Relaxed structures from a DFT study of these cases:
- an N vacancy with added H near the interface of Si3N4 on the polar faces of GaN
- an N vacancy near the interface of Si3N4 on the polar faces of GaN

They can include metastable forms and reference structures, such as a clean host or a free molecule. Learned potentials proposed many of the starting structures, and made any amorphous part.

A periodic cell (Ga75H22N145Si50, charge +2), relaxed in r2SCAN:
292
Lattice="11.4786 0 0 -0.4415 11.4701 0 -0.2932 -0.2245 23.9293" pbc="T T T"
H 7.254 10.305 0.024
N 10.158 1.228 0.45
N 0.031 6.629 0.549
N 9.183 4.403 0.689
N 1.686 0.433 0.843
N 6.993 1.967 0.797
N 3.841 2.713 0.842
N 0.761 3.564 0.844
N 6.132 4.982 0.766
N 2.167 8.858 0.837
N 10.539 9.636 0.789
N 4.304 11.091 0.78
N 3.056 5.777 0.866
N 8.306 7.357 0.931
N 5.265 8.08 0.898
N 7.419 10.404 1.014
Ga 8.736 2.499 1.257
Ga 9.233 10.971 1.325
Ga 6.531 0.275 1.448
Ga 0.404 1.677 1.366
Ga 5.694 3.172 1.412
Ga 10.95 4.874 1.425
Ga 4.751 6.264 1.416
Ga 1.785 7.031 1.37
Ga 10.134 7.842 1.355
Ga 0.842 10.184 1.391
Ga 3.373 0.901 1.458
Ga 2.584 4.087 1.468
Ga 7.846 5.563 1.463
Ga 3.917 9.339 1.494
Ga 6.999 8.615 1.562
N 0.356 1.745 3.343
N 8.797 2.509 3.275
N 10.968 4.838 3.346
N 10.107 7.851 3.319
N 9.221 10.942 3.305
N 6.535 0.202 3.403
N 3.474 0.952 3.408
N 5.656 3.265 3.372
N 2.571 4.006 3.412
N 7.877 5.554 3.385
N 4.815 6.321 3.388
N 1.693 7.094 3.358
N 3.91 9.369 3.415
N 0.815 10.128 3.368
N 7.004 8.617 3.469
Ga 1.683 0.456 3.986
Ga 10.092 1.242 3.992
Ga 7.014 2.001 3.958
Ga 3.903 2.739 4.025
Ga 0.804 3.514 3.997
Ga 9.212 4.272 3.983
Ga 6.103 5.034 4.018
Ga 3.025 5.811 3.981
Ga -0.051 6.607 4.018
Ga 8.352 7.339 4.018
Ga 2.122 8.867 4.02
Ga 10.531 9.651 3.977
Ga 7.456 10.433 4.004
Ga 5.229 8.088 4.054
Ga 4.346 11.163 4.052
N 7.011 1.997 5.935
N 9.219 4.283 5.941
N 10.529 9.654 5.948
N 1.688 0.466 5.965
N 10.095 1.233 5.964
N 3.904 2.752 5.981
N 0.81 3.518 5.959
N 6.117 5.04 5.965
N 3.021 5.813 5.953
N -0.066 6.592 5.975
N 8.345 7.352 5.969
N 5.226 8.104 5.994
N 2.13 8.884 5.976
N 7.455 10.424 5.963
N 4.345 11.169 6.002
Ga 6.561 0.221 6.591
Ga 3.448 0.975 6.612
Ga 0.382 1.74 6.619
Ga 8.765 2.502 6.584
Ga 5.676 3.251 6.585
Ga 2.578 4.03 6.592
Ga 10.982 4.796 6.587
Ga 7.886 5.557 6.558
Ga 4.786 6.307 6.588
Ga 1.715 7.094 6.589
Ga 10.104 7.885 6.597
Ga 7.002 8.636 6.565
Ga 3.896 9.382 6.602
Ga 0.811 10.162 6.611
Ga 9.216 10.923 6.601
N 8.765 2.513 8.548
N 5.672 3.246 8.547
N 7.884 5.571 8.508
N 4.791 6.299 8.544
N 1.718 7.102 8.546
N 6.993 8.642 8.521
N 6.552 0.211 8.563
N 3.447 0.979 8.576
N 0.392 1.739 8.605
N 2.579 4.027 8.561
N 10.999 4.803 8.555
N 10.108 7.914 8.576
N 3.891 9.373 8.55
N 0.817 10.164 8.603
N 9.216 10.924 8.579
Ga 9.215 4.312 9.13
Ga 6.127 5.026 9.143
Ga -0.046 6.605 9.126
Ga 8.317 7.362 9.09
Ga 5.228 8.094 9.119
Ga 10.089 1.245 9.191
Ga 7.001 1.993 9.185
Ga 3.903 2.76 9.2
Ga 0.837 3.523 9.236
Ga 3.02 5.806 9.179
Ga 2.138 8.876 9.209
Ga 7.442 10.413 9.175
Ga 4.324 11.159 9.159
Ga 1.714 0.461 9.275
Ga 10.547 9.703 9.25
N 8.324 7.387 11.035
N 10.07 1.257 11.139
N 9.223 4.365 11.069
N 6.144 5.001 11.108
N 3.008 5.809 11.135
N -0.057 6.66 11.089
N 5.236 8.061 11.064
N 4.284 11.115 11.105
N 7.01 1.979 11.168
N 3.906 2.768 11.167
N 2.148 8.855 11.183
N 7.432 10.408 11.153
N 1.728 0.442 11.278
N 0.832 3.536 11.252
N 10.548 9.747 11.387
Ga 10.067 7.913 11.566
Ga 6.482 0.174 11.708
Ga 8.788 2.587 11.703
Ga 10.986 4.877 11.687
Ga 7.873 5.618 11.689
Ga 4.799 6.268 11.689
Ga 6.973 8.615 11.676
Ga 3.939 9.31 11.726
Ga 3.507 0.983 11.845
Ga 5.677 3.232 11.766
Ga 1.706 7.075 11.776
Ga 0.354 1.718 11.851
Ga 2.613 4.055 11.894
Ga 9.111 11.032 11.87
Ga 0.944 10.128 12.012
H 0.201 1.483 13.387
N 6.091 -0.025 13.538
H 3.856 1.16 13.455
H 9.586 7.975 13.455
N 8.999 2.999 13.561
N 10.813 5.298 13.6
N 8.12 5.812 13.616
N 4.994 6.126 13.596
N 6.92 8.309 13.573
N 1.523 7.147 13.736
N 4.071 8.736 13.746
N 2.95 4.277 13.78
N 9.019 0.018 13.928
N 5.571 3.156 13.851
N 1.549 9.824 13.969
H 6.541 3.384 14.098
Si 9.217 4.628 14.083
Si 8.267 7.426 14.128
H 4.324 9.68 14.089
Si 5.453 7.633 14.197
H 0.204 4.07 14.27
Si 4.562 4.658 14.332
Si 5.536 1.315 14.535
H 0.512 2.48 14.514
Si 0.2 6.462 14.455
Si 2.445 8.411 14.502
H 9.314 10.997 14.479
Si 6.948 11.2 14.613
Si 8.817 1.738 14.692
N 0.527 3.388 15.01
N 7.231 1.4 15.238
Si 2.23 3.865 15.245
Si 0.881 10.609 15.264
N 1.472 0.824 15.524
N 10.661 10.604 15.699
N 3.353 2.697 15.841
N 9.225 4.365 15.751
N 8.524 7.898 15.791
N 4.635 0.431 15.899
N 10.084 1.823 15.916
N 5.716 7.648 15.902
N 6.599 10.185 15.917
N -0.336 6.761 16.041
N 4.674 4.815 16.065
Si 10.561 3.431 16.204
N 2.821 8.034 16.171
Si -0.151 0.758 16.324
Si 3.002 1.14 16.3
N 1.916 5.228 16.339
H 9.086 5.139 16.392
Si 7.058 8.607 16.429
Si 9.824 7.577 16.893
Si 4.397 7.918 16.914
N 1.317 10.037 16.896
Si 5.275 10.862 16.923
Si 4.519 3.328 16.98
H 6.41 2.066 17.058
Si 3.431 5.393 17.179
Si 0.507 5.686 17.223
Si -0.334 10.17 17.326
N 4.265 9.564 17.536
N -0.376 4.142 17.622
Si 2.529 9.16 17.621
N 5.674 2.348 17.712
H 6.831 6.017 17.807
N 2.576 1.341 17.936
N 10.332 8.879 17.943
N -0.15 0.285 18.024
N 9.414 6.404 18.057
N 4.054 6.681 18.091
N 7.116 8.754 18.136
N 6.857 0.115 18.168
N 3.447 3.996 18.166
H 2.068 0.592 18.381
N 0.621 6.708 18.605
H 8.696 2.11 18.768
Si 7.935 5.965 18.78
Si 2.661 2.72 18.946
Si 7.374 10.351 18.88
N 9.643 2.17 19.129
Si 10.058 3.842 19.09
Si 5.903 1.264 19.155
N 8.364 4.403 19.329
N 2.103 8.831 19.336
Si 10.568 6.485 19.379
Si 10.362 0.652 19.454
N 8.983 10.64 19.504
Si 6.51 8.107 19.713
Si 10.111 9.27 19.656
Si 4.284 6.254 19.828
N 4.972 -0.081 19.942
N 1.295 3.01 19.976
Si 1.616 7.251 19.97
N 3.828 2.286 20.099
N 5.429 4.879 20.145
N 10.932 4.951 20.073
N 7.507 6.838 20.225
N 2.576 5.841 20.282
N 9.897 7.741 20.309
N 4.9 7.903 20.255
N 6.638 9.737 20.307
N 6.41 2.459 20.363
Si 7.118 4.025 20.44
N 2.141 0.307 20.506
Si 1.132 4.634 20.634
N -0.026 9.869 20.597
Si 1.721 10.052 20.592
Si 3.777 0.728 20.795
Si 4.902 3.351 20.759
Si 4.782 9.723 20.803
Si 1.129 1.578 21.073
H -0.39 10.675 21.125
N 10.991 0.909 21.152
Si 8.693 7.346 21.473
H 0.168 8.218 21.524
N 0.705 7.352 21.564
N 3.14 9.863 21.673
Si 7.259 10.079 21.915
N 8.364 0.269 22.144
N 7.364 4.296 22.171
N 0.771 4.818 22.331
N 8.203 8.726 22.305
N 4.518 3.627 22.41
N 9.55 6.01 22.36
N 5.53 10.134 22.396
H 7.561 0.807 22.492
N 4.081 0.931 22.467
Si 9.799 1.244 22.521
N 1.677 2.291 22.544
N 10.121 3.02 22.519
H 5.493 6.11 22.553
Si -0.163 6.227 22.666
Si 8.969 4.382 22.844
Si 5.786 4.716 22.949
Si 4.055 10.82 22.962
Si 3.432 2.397 23.054
Si 0.379 3.339 23.055
H 1.931 8.632 23.744
H 10.179 9.398 23.697
H 7.958 7.285 23.849
H 5.011 7.91 23.807

A periodic cell (Ga75H22N145Si50, charge +1, net moment 1 μB), relaxed in r2SCAN:
292
Lattice="11.4786 0 0 -0.4415 11.4701 0 -0.2932 -0.2245 23.9293" pbc="T T T"
H 7.254 10.3 0.024
N 10.164 1.229 0.446
N 0.036 6.628 0.548
N 9.188 4.403 0.689
N 1.69 0.43 0.846
N 6.998 1.964 0.801
N 3.844 2.712 0.843
N 0.766 3.565 0.841
N 6.137 4.98 0.768
N 2.171 8.855 0.836
N 10.543 9.634 0.788
N 4.309 11.088 0.783
N 3.061 5.775 0.87
N 8.309 7.354 0.931
N 5.269 8.077 0.899
N 7.423 10.402 1.014
Ga 8.742 2.498 1.253
Ga 9.237 10.971 1.32
Ga 6.535 0.272 1.449
Ga 0.407 1.677 1.361
Ga 5.697 3.17 1.41
Ga 10.954 4.873 1.423
Ga 4.756 6.26 1.416
Ga 1.788 7.028 1.368
Ga 10.139 7.839 1.352
Ga 0.845 10.181 1.39
Ga 3.378 0.899 1.456
Ga 2.587 4.083 1.468
Ga 7.851 5.56 1.463
Ga 3.921 9.336 1.495
Ga 7.003 8.613 1.562
N 0.36 1.74 3.341
N 8.801 2.504 3.274
N 10.972 4.832 3.345
N 10.11 7.846 3.318
N 9.225 10.936 3.303
N 6.538 0.195 3.404
N 3.478 0.946 3.408
N 5.659 3.259 3.372
N 2.574 4.001 3.412
N 7.88 5.549 3.386
N 4.819 6.315 3.389
N 1.696 7.089 3.357
N 3.913 9.363 3.416
N 0.818 10.122 3.367
N 7.007 8.612 3.469
Ga 1.686 0.449 3.987
Ga 10.096 1.236 3.992
Ga 7.017 1.995 3.958
Ga 3.906 2.733 4.027
Ga 0.807 3.508 3.998
Ga 9.216 4.266 3.984
Ga 6.107 5.028 4.019
Ga 3.028 5.806 3.982
Ga -0.048 6.601 4.019
Ga 8.356 7.334 4.019
Ga 2.125 8.861 4.023
Ga 10.535 9.646 3.978
Ga 7.461 10.427 4.007
Ga 5.233 8.082 4.057
Ga 4.348 11.157 4.055
N 7.013 1.987 5.934
N 9.221 4.275 5.941
N 10.532 9.646 5.946
N 1.691 0.455 5.965
N 10.097 1.222 5.962
N 3.908 2.741 5.981
N 0.812 3.509 5.959
N 6.121 5.031 5.965
N 3.025 5.805 5.952
N -0.062 6.583 5.972
N 8.348 7.345 5.967
N 5.23 8.095 5.995
N 2.131 8.874 5.977
N 7.459 10.415 5.965
N 4.347 11.159 6.002
Ga 6.563 0.21 6.596
Ga 3.45 0.965 6.619
Ga 0.384 1.729 6.622
Ga 8.767 2.491 6.584
Ga 5.678 3.242 6.59
Ga 2.582 4.021 6.594
Ga 10.986 4.788 6.591
Ga 7.888 5.551 6.562
Ga 4.789 6.297 6.593
Ga 1.717 7.084 6.595
Ga 10.108 7.877 6.602
Ga 7.006 8.626 6.573
Ga 3.897 9.372 6.608
Ga 0.812 10.151 6.62
Ga 9.22 10.912 6.61
N 8.765 2.497 8.543
N 5.674 3.237 8.547
N 7.886 5.567 8.509
N 4.794 6.285 8.545
N 1.72 7.086 8.549
N 6.996 8.63 8.525
N 6.551 0.197 8.563
N 3.448 0.966 8.58
N 0.393 1.724 8.602
N 2.585 4.014 8.556
N 11.002 4.793 8.554
N 10.115 7.903 8.57
N 3.891 9.359 8.552
N 0.817 10.148 8.606
N 9.219 10.909 8.584
Ga 9.213 4.298 9.121
Ga -0.046 6.598 9.14
Ga 8.33 7.358 9.106
Ga 5.228 8.08 9.127
Ga 10.091 1.231 9.199
Ga 6.999 1.98 9.187
Ga 3.904 2.748 9.212
Ga 0.845 3.507 9.233
Ga 6.132 5.016 9.153
Ga 3.023 5.792 9.19
Ga 2.138 8.86 9.221
Ga 7.443 10.402 9.186
Ga 4.322 11.143 9.171
Ga 1.713 0.444 9.286
Ga 10.548 9.683 9.277
N 8.343 7.392 11.04
N 10.067 1.245 11.144
N 9.216 4.345 11.052
N 6.158 4.988 11.117
N 3.018 5.787 11.137
N -0.052 6.638 11.097
N 5.233 8.042 11.065
N 4.279 11.095 11.112
N 7.003 1.964 11.16
N 3.906 2.754 11.171
N 0.843 3.517 11.233
N 2.147 8.831 11.186
N 7.428 10.398 11.16
N 1.721 0.422 11.279
N 10.551 9.733 11.385
Ga 10.984 4.844 11.642
Ga 6.475 0.163 11.717
Ga 8.778 2.572 11.702
Ga 7.891 5.624 11.684
Ga 4.805 6.248 11.705
Ga 10.088 7.897 11.668
Ga 6.968 8.601 11.685
Ga 3.934 9.288 11.742
Ga 5.675 3.217 11.775
Ga 1.719 7.047 11.811
Ga 3.498 0.966 11.863
Ga 0.356 1.707 11.858
Ga 2.614 4.041 11.923
Ga 9.111 11.017 11.886
Ga 0.944 10.103 12.026
H 0.199 1.525 13.395
H 9.35 8.306 13.395
N 6.093 -0.005 13.547
H 3.788 1.127 13.452
N 8.932 2.999 13.555
N 10.865 5.17 13.582
N 8.232 5.886 13.585
N 5.008 6.089 13.607
N 6.851 8.308 13.574
N 2.947 4.25 13.8
N 1.571 7.049 13.755
N 4.045 8.704 13.753
N 9.016 0.017 13.93
N 5.574 3.135 13.857
H 0.026 4.464 14.007
N 1.527 9.768 13.97
H 6.546 3.368 14.092
Si 9.202 4.613 14.087
Si 8.255 7.511 14.108
H 4.292 9.639 14.117
Si 5.423 7.607 14.212
Si -0.014 6.732 14.292
Si 4.55 4.631 14.357
H 0.459 2.627 14.471
Si 2.424 8.347 14.505
H 9.316 11.005 14.489
Si 5.563 1.325 14.566
Si 6.949 11.197 14.621
Si 8.816 1.745 14.71
N 0.556 3.381 15.157
N 7.238 1.393 15.268
Si 2.184 3.88 15.274
Si 0.89 10.586 15.26
N 1.516 0.794 15.5
N 9.226 4.358 15.747
N 10.664 10.63 15.675
N 3.376 2.717 15.849
N 8.514 7.922 15.785
N 4.647 0.438 15.905
N 10.085 1.836 15.903
N 5.704 7.647 15.914
N 6.591 10.183 15.921
N -0.351 6.772 16.007
N 4.712 4.816 16.085
Si 10.616 3.452 16.18
N 2.819 8.039 16.187
Si -0.114 0.797 16.277
Si 3.015 1.159 16.288
H 9.084 5.135 16.379
N 1.96 5.239 16.395
Si 7.048 8.606 16.432
Si 9.828 7.585 16.872
Si 4.391 7.921 16.928
N 1.293 10.021 16.899
Si 5.273 10.863 16.928
Si 4.542 3.325 16.986
H 6.427 2.05 17.065
Si 3.458 5.382 17.205
Si 0.519 5.721 17.179
Si -0.36 10.196 17.304
N 4.258 9.572 17.546
N 11.079 4.193 17.62
Si 2.517 9.164 17.616
N 5.698 2.345 17.72
H 6.816 6.032 17.82
N 2.584 1.343 17.93
N 10.31 8.904 17.928
N -0.149 0.313 17.997
N 9.399 6.431 18.052
N 4.075 6.682 18.107
N 7.108 8.757 18.141
N 6.862 0.113 18.173
N 3.497 3.989 18.196
H 2.047 0.602 18.354
N 0.613 6.737 18.589
H 8.73 2.129 18.685
Si 7.931 5.982 18.778
Si 2.674 2.721 18.943
Si 7.382 10.354 18.879
N 9.644 2.193 19.125
Si 10.063 3.87 19.064
Si 5.919 1.266 19.158
N 8.361 4.42 19.328
N 2.111 8.839 19.34
Si 10.367 0.675 19.426
Si 10.566 6.5 19.359
N 8.989 10.659 19.498
Si 10.115 9.282 19.64
Si 6.51 8.114 19.716
Si 4.284 6.264 19.835
N 4.984 -0.075 19.953
N 1.3 3.019 19.969
Si 1.609 7.259 19.954
N 3.822 2.289 20.12
N 10.93 4.971 20.073
N 5.433 4.891 20.168
N 7.507 6.848 20.233
N 2.57 5.851 20.276
N 9.901 7.755 20.304
N 4.903 7.914 20.27
N 6.648 9.743 20.311
N 6.411 2.467 20.369
Si 7.121 4.036 20.438
N 2.147 0.31 20.511
Si 1.128 4.644 20.619
N -0.024 9.879 20.589
Si 1.723 10.056 20.589
Si 3.782 0.729 20.801
Si 4.903 3.356 20.761
Si 4.787 9.727 20.805
N 10.994 0.925 21.138
Si 1.134 1.588 21.061
H -0.387 10.691 21.107
Si 8.7 7.358 21.467
H 0.165 8.226 21.524
N 0.707 7.363 21.566
N 3.144 9.869 21.678
Si 7.267 10.084 21.916
N 8.37 0.275 22.145
N 7.369 4.3 22.174
N 0.775 4.823 22.325
N 8.212 8.734 22.313
N 4.523 3.629 22.417
N 9.552 6.019 22.363
N 5.537 10.138 22.403
H 7.567 0.814 22.493
N 4.084 0.931 22.476
Si 9.807 1.251 22.505
N 1.68 2.294 22.542
N 10.125 3.026 22.521
H 5.497 6.115 22.566
Si -0.159 6.232 22.656
Si 8.974 4.389 22.841
Si 5.791 4.718 22.948
Si 0.384 3.345 23.048
Si 4.059 10.82 22.963
Si 3.434 2.399 23.052
H 1.935 8.63 23.743
H 10.181 9.394 23.696
H 7.963 7.282 23.849
H 5.015 7.907 23.808

A periodic cell (Ga75H22N145Si50, charge -2), relaxed in r2SCAN:
292
Lattice="11.4786 0 0 -0.4415 11.4701 0 -0.2932 -0.2245 23.9293" pbc="T T T"
H 7.24 10.301 0.009
N 10.156 1.228 0.44
N 0.026 6.622 0.54
N 9.177 4.4 0.677
N 1.677 0.426 0.837
N 6.989 1.96 0.79
N 3.832 2.711 0.828
N 0.757 3.562 0.827
N 6.127 4.976 0.752
N 2.158 8.852 0.826
N 10.532 9.629 0.777
N 4.301 11.085 0.77
N 3.047 5.773 0.856
N 8.297 7.352 0.916
N 5.256 8.075 0.884
N 7.413 10.399 0.999
Ga 8.735 2.493 1.245
Ga 10.129 7.833 1.345
Ga 9.227 10.968 1.311
Ga 6.524 0.267 1.441
Ga 3.367 0.896 1.444
Ga 0.396 1.676 1.357
Ga 5.686 3.167 1.396
Ga 10.944 4.87 1.412
Ga 4.744 6.255 1.404
Ga 1.774 7.025 1.364
Ga 0.832 10.178 1.388
Ga 2.575 4.081 1.459
Ga 7.84 5.556 1.452
Ga 3.907 9.335 1.485
Ga 6.992 8.611 1.55
N 0.346 1.736 3.336
N 8.788 2.498 3.264
N 10.958 4.829 3.332
N 1.679 7.086 3.347
N 10.096 7.842 3.304
N 9.213 10.929 3.29
N 6.524 0.189 3.391
N 3.461 0.942 3.395
N 5.643 3.254 3.354
N 2.557 3.999 3.401
N 7.866 5.544 3.371
N 4.801 6.311 3.372
N 3.894 9.358 3.404
N 0.802 10.116 3.359
N 6.992 8.608 3.453
Ga 1.67 0.442 3.995
Ga 10.081 1.226 3.995
Ga 7.001 1.99 3.956
Ga 3.889 2.729 4.022
Ga 0.79 3.506 4.004
Ga 9.203 4.262 3.983
Ga 6.089 5.024 4.012
Ga 3.009 5.805 3.988
Ga -0.065 6.597 4.023
Ga 8.343 7.331 4.019
Ga 2.106 8.856 4.033
Ga 10.52 9.638 3.987
Ga 7.449 10.422 4.009
Ga 5.217 8.078 4.052
Ga 4.333 11.152 4.051
N 6.992 1.981 5.919
N 9.207 4.266 5.928
N 6.095 5.027 5.944
N 2.999 5.806 5.946
N 10.514 9.634 5.94
N 1.67 0.443 5.964
N 10.079 1.205 5.953
N 3.886 2.737 5.966
N 0.79 3.51 5.956
N -0.085 6.58 5.962
N 8.333 7.339 5.951
N 5.21 8.09 5.977
N 2.106 8.869 5.979
N 7.449 10.41 5.954
N 4.33 11.153 5.986
Ga 6.548 0.199 6.601
Ga 3.432 0.958 6.621
Ga 0.362 1.725 6.629
Ga 8.75 2.48 6.583
Ga 5.658 3.239 6.592
Ga 2.563 4.02 6.604
Ga 10.966 4.797 6.619
Ga 7.866 5.546 6.559
Ga 4.766 6.295 6.601
Ga 1.682 7.078 6.627
Ga 10.089 7.87 6.639
Ga 6.989 8.618 6.58
Ga 3.877 9.364 6.614
Ga 9.211 10.892 6.643
Ga 0.781 10.14 6.661
N 8.743 2.474 8.522
N 5.647 3.23 8.533
N 2.565 4.014 8.55
N 7.855 5.548 8.473
N 4.766 6.284 8.534
N 6.974 8.626 8.502
N 3.872 9.354 8.538
N 6.533 0.185 8.55
N 3.429 0.96 8.564
N 0.367 1.724 8.587
N 10.975 4.81 8.567
N 1.676 7.081 8.562
N 10.088 7.896 8.575
N 0.775 10.136 8.631
N 9.218 10.879 8.602
Ga 9.175 4.288 9.113
Ga 5.216 8.079 9.145
Ga 10.069 1.209 9.21
Ga 6.973 1.97 9.185
Ga 3.88 2.743 9.223
Ga 0.818 3.512 9.235
Ga 6.11 5.016 9.164
Ga 2.99 5.801 9.215
Ga 8.309 7.341 9.159
Ga 2.12 8.853 9.247
Ga 7.433 10.383 9.198
Ga 4.301 11.134 9.178
Ga 1.689 0.442 9.289
Ga -0.095 6.634 9.273
Ga 10.517 9.621 9.419
N 9.159 4.31 11.016
N 8.268 7.348 11.012
N 10.043 1.232 11.143
N 6.967 1.948 11.138
N 6.112 4.969 11.103
N 2.995 5.795 11.141
N 5.205 8.051 11.061
N 4.266 11.097 11.107
N 1.72 0.466 11.249
N 3.88 2.746 11.171
N 0.818 3.518 11.208
N -0.096 6.667 11.203
N 2.146 8.835 11.17
N 7.424 10.389 11.151
N 10.566 9.732 11.485
Ga 10.929 4.85 11.584
Ga 6.472 0.14 11.702
Ga 8.743 2.552 11.692
Ga 7.861 5.638 11.682
Ga 4.783 6.258 11.707
Ga 6.987 8.561 11.678
Ga 0.337 1.716 11.845
Ga 5.652 3.215 11.777
Ga 3.918 9.287 11.774
Ga 3.49 0.955 11.877
Ga 2.586 4.055 11.911
Ga 1.68 7.061 11.899
Ga 9.115 10.985 11.912
Ga 0.993 10.145 12.039
Ga 10.2 7.99 12.448
H 0.189 1.55 13.381
N 6.093 -0.035 13.526
H 3.928 1.2 13.473
N 8.82 2.927 13.549
N 10.672 5.01 13.479
N 8.065 5.802 13.613
N 4.994 6.107 13.605
N 6.89 8.321 13.572
H 10.827 6.006 13.682
N 5.57 3.141 13.842
N 2.945 4.244 13.783
N 1.743 7.203 13.79
N 4.185 8.78 13.76
N 1.886 10.114 13.818
N 9.001 -0.015 13.943
H -0.07 4.514 13.998
Si 8.366 7.513 13.967
H 4.512 9.718 14.043
H 6.544 3.366 14.076
Si 9.048 4.541 14.075
Si 5.479 7.611 14.207
Si 4.548 4.641 14.333
H 0.448 2.655 14.443
Si 5.505 1.292 14.522
Si 2.549 8.528 14.479
H 9.289 10.96 14.513
Si 0.253 7.836 14.568
Si 6.931 11.168 14.611
Si 8.781 1.7 14.72
N 0.546 3.397 15.143
Si 0.846 10.325 15.178
N 7.196 1.351 15.275
Si 2.169 3.896 15.255
N 1.485 0.677 15.464
N 9.181 4.322 15.742
N 8.546 7.932 15.738
N 10.616 10.601 15.696
N 3.326 2.683 15.833
N 4.628 0.413 15.899
N 10.087 1.827 15.875
N 5.736 7.621 15.925
N 6.585 10.165 15.922
N -0.341 6.846 16.015
N 4.699 4.782 16.069
Si -0.095 0.767 16.206
Si 2.952 1.102 16.24
Si 10.602 3.453 16.151
N 2.894 8.112 16.191
H 9.061 5.14 16.325
N 1.969 5.253 16.388
Si 7.088 8.585 16.39
Si 9.829 7.611 16.851
Si 4.431 7.939 16.936
Si 5.274 10.858 16.91
H 6.386 2.017 17.024
Si 4.502 3.285 16.951
N 1.315 10.066 16.969
Si 0.511 5.781 17.111
Si 3.466 5.376 17.186
Si -0.344 10.21 17.311
N 11.064 4.217 17.589
Si 2.547 9.188 17.614
N 4.31 9.578 17.615
N 5.679 2.327 17.701
H 6.809 6.045 17.819
N 2.572 1.333 17.912
N 10.318 8.918 17.95
N -0.161 0.33 17.987
N 9.397 6.453 18.047
N 4.094 6.671 18.1
N 7.137 8.752 18.125
N 6.885 0.117 18.167
N 3.493 3.978 18.184
H 2.026 0.593 18.326
H 8.746 2.136 18.633
N 0.626 6.731 18.596
Si 7.937 5.994 18.761
Si 2.656 2.711 18.912
Si 7.397 10.348 18.859
Si 10.064 3.885 19.022
Si 5.936 1.261 19.128
N 9.633 2.207 19.126
N 8.352 4.428 19.31
Si 10.57 6.513 19.336
Si 10.364 0.683 19.391
N 2.139 8.831 19.362
N 8.988 10.665 19.518
Si 10.124 9.288 19.636
Si 6.516 8.116 19.688
Si 4.282 6.268 19.816
Si 1.616 7.257 19.942
N 4.991 -0.06 19.953
N 1.281 3.016 19.951
N 3.781 2.305 20.131
N 10.915 4.976 20.061
N 5.431 4.895 20.167
N 7.507 6.85 20.227
N 6.394 2.474 20.347
N 2.575 5.847 20.28
N 9.911 7.758 20.311
N 4.913 7.912 20.267
N 6.646 9.743 20.294
Si 7.11 4.041 20.411
N 2.148 0.305 20.515
Si 1.113 4.646 20.59
N -0.019 9.875 20.609
Si 1.727 10.048 20.584
Si 4.89 3.359 20.737
Si 3.78 0.74 20.786
Si 4.791 9.73 20.783
Si 1.131 1.589 21.041
N 10.99 0.93 21.129
H -0.378 10.698 21.11
Si 8.699 7.36 21.45
H 0.174 8.227 21.53
N 0.713 7.361 21.579
N 3.152 9.867 21.679
Si 7.269 10.081 21.894
N 8.368 0.273 22.144
N 7.364 4.293 22.16
N 0.766 4.819 22.309
N 8.207 8.731 22.31
N 4.521 3.628 22.405
N 9.544 6.017 22.36
N 5.544 10.142 22.393
H 7.571 0.801 22.517
N 4.084 0.933 22.469
Si 9.808 1.25 22.481
N 1.674 2.293 22.53
N 10.118 3.025 22.518
H 5.498 6.116 22.557
Si -0.164 6.23 22.639
Si 8.967 4.388 22.825
Si 5.788 4.715 22.926
Si 4.061 10.819 22.944
Si 3.428 2.399 23.032
Si 0.379 3.343 23.032
H 1.917 8.624 23.732
H 10.169 9.388 23.685
H 7.955 7.283 23.834
H 5.002 7.908 23.794
